Computed values

| Compound | Space group | Case | Theory | Remark | Result |
|---|---|---|---|---|---|
| surface reaction CH₂C(C)CH_ads → CH₂CC_ads + CH_ads on Ru(0001) with an O precoverage of 3.9 × 10¹⁴ atoms/cm² | - | 1.02 nm² surface supercell | RPBE//rev-vdW-DF2 | not checked against measurements | ΔE_r (each adsorbed species calculated separately) -0.24 eV |
| diamond-cubic germanium | - | boron at a substitutional site next to arsenic at a substitutional site, at the measured lattice, charge 0, atom: As with 1 B at 2.18 Å and 3 Ge at 2.52 Å, part of the defect | r²SCAN ΔSCF | such values missed their lab check; one k-point can split like atoms by about 0.3 eV | As 3d BE shift referenced to the arsenic-on-germanium defect with charge +1 -0.21 eV; As 3d initial-state CLS vs. As_Ge (q = +1) -0.22 eV; final-state component of the As 3d CLS (vs. As_Ge with q = +1) 0.01 eV |
| amorphous oxide with a metal composition of In:Ga:Zn = 2:2:1 | - | In atom (bonded to 6 O; to 5 O without the defect; 2.64 Å from the defect) at interstitial H (charge -1; as a hydroxyl; nearest metals Ga at 2.4 Å, In at 2.6 Å, In at 2.6 Å, In at 2.6 Å and In at 2.9 Å) | LAK on r²SCAN geometries | such values missed their lab check, which had only other elements; a learned potential made the glass; it may ionize in a larger cell; metals trap two of the electrons, and in HSE06 such forms are almost never as stable as charge +1 | nuclear quadrupole interaction constant C_Q(¹¹⁵In) 193 MHz |
| Si–N bond cleavage by HF together with H₃O⁺ in the silicon nitride cluster model Si(OH)₃-NHSiF₃ in aqueous solution | - | associative route in 1 M pre-associated etchant with 3 extra explicit solvent waters | ωB97M-V/SMD//B3LYP-D4 | this method missed its lab check; the change with temperature is unreliable; ωB97M-V's Si-N barriers are far below those from measured etch rates | activation free energy at 80 °C (largest rise from the reactants or any earlier minimum) 64.6 kJ/mol; log10 of the per-bond transition state theory rate in s⁻¹ at 80 °C with 1 M preformed etchant complex 3.3 |
| Cl on O's site in amorphous In-Ga-Zn oxide (In:Ga:Zn = 1:3:2) | - | at an O site originally bonded to Ga at 1.84 Å, Zn at 1.98 Å, Ga at 2.01 Å, Zn at 2.16 Å | HSE06 (relaxed in HSE06) | a learned potential made the glass; not checked against measurements; one site in one model; a lower form of another sort isn't counted | reaction energy for filling the oxygen vacancy with ½Cl₂ (charge state 0 → +1, Fermi level at the CBM, negative if favorable) -0.55 eV; reaction energy for filling the oxygen vacancy with ½Cl₂ (charge state +2 → +1, Fermi level at the CBM, negative if favorable) -0.77 eV |
| sapphire (alumina) | - | interstitial hydrogen atom next to a silicon-on-aluminum substitution, charge -1, spin 1/2, about C3 symmetry, nucleus: Si with 1 H at 1.41 Å and 3 O at 1.80 Å, part of the defect and with the most spin | PBEsol on HSE06 geometries | - | spin-up minus spin-down electron count in the atom's Voronoi cell 0.516 electrons |
| NiAl | Pm-3m | large monolayer island on the Al-ended (100) surface, unreconstructed, Wulff shape at 0 K from the step along [010] and the step along [011] | r²SCAN+rVV10 on rescaled PBEsol geometries | this method missed its lab check; not converged with the slab's thickness or the k-mesh; sensitive to numerical error, as the lowest step costs so little | island shape anisotropy (largest width over smallest width) 1.41; fraction of the island perimeter made up of steps along [010] 100 %; fraction of the island perimeter made up of steps along [011] 0.0 % |
| HfZrO4 | P-1 | W on Hf's site, an ordered alloy | DD-RSH-CAM | - | nearest-neighbor W-O distance (charge state -1) 2.04 angstrom; W displacement from the ideal lattice site, charge state -1 0.10 angstrom; nearest-neighbor W-O distance (charge state -2) 2.12 angstrom; W displacement from the ideal lattice site, charge state -2 0.17 angstrom |